Computed values

* otherwise H-terminated Si(001)-2×1, band of the Si-Si stretch of SiH3 bonded to Si (mixed with the motion of the slab's own bonds; 2 modes per cell) at the reacting site after the step Si2H6(g) → SiH3* + SiH3* (at the two atoms of one dimer (bare Si and bare Si)), cell area 2.4 nm²: r2SCAN+rVV10 (remark: the product may have lower forms) intensity-weighted harmonic frequency ΣI_iω_i/ΣI_i 465 1/cm, harmonic frequency with H replaced by D 462 1/cm
* β-Si3N4(0001) with 6.0 F and 6.0 NH per nm², band of the bend of NH bonded to two Si (mixed with the antisymmetric Si-N stretch of NH bonded to two Si; 9 modes per cell), cell area 1.5 nm²: r2SCAN+rVV10 (remark: such values missed their lab check in r2SCAN+rVV10) intensity-weighted harmonic frequency ΣI_iω_i/ΣI_i 1181 1/cm, harmonic frequency with H replaced by D 1056 1/cm
* hydroxylated (101) face of α-cristobalite SiO2 with 4.9 OH nm⁻² present as single silanols, gain peak (mostly the bend of OH bonded to Mo and Si) in the infrared difference spectrum (after less before, reacting groups only, field normal to the surface, 20 cm-1 line width) of the step Mo(CO)6 → Mo(CO)5* + CO, cell area 1.6 nm²: r2SCAN+rVV10 (remark: such values missed their lab check in r2SCAN+rVV10; the product may have lower forms) harmonic frequency 1129 1/cm
* monoclinic hafnium dioxide, S-for-O substitution neighboring a Sr-for-Hf substitution, charge +4, at a 3-fold site of O, C1 symmetry, local vibrational mode: the highest of 3, mainly a stretch of O-S: RPBE at r2SCAN's lattice (remark: its lab check passed, but had no case like this) harmonic vibrational frequency 906 1/cm